DFT results

| Compound | Case | Method | Remark | Average magnitude of C_Q = e²qQ/h for ¹⁷O across 23 sites [MHz] | Smallest absolute ¹⁷O quadrupole coupling constant C_Q among 23 sites [MHz] | Maximum magnitude of the ¹⁷O quadrupolar coupling constant C_Q over 23 sites [MHz] | Standard deviation (1σ) of the magnitude of the ¹⁷O quadrupolar coupling constant C_Q over 23 sites [MHz] | ¹⁷O C_Q magnitude (mean of the 3 sites with 2 In and 1 Ga neighbors) [MHz] | Size of the quadrupole coupling C_Q of ¹⁷O (mean over the 3 sites where it's bonded to 2 In, 1 Ga and 1 Zn) [MHz] |
|---|---|---|---|---|---|---|---|---|---|
| amorphous InGaZnO4 with a low mass density of 4.75 g cm⁻³ | O atom (of those within 4 Å) whose 1s level changes most at an O vacancy holding one H (charge +1) | HSE06 on r²SCAN geometries | such values missed their lab check; a learned potential made the glass; some sites include a lasting rearrangement of the glass | 4.15 | 1.82 | 6.10 | 1.46 | 5.71 | 3.09 |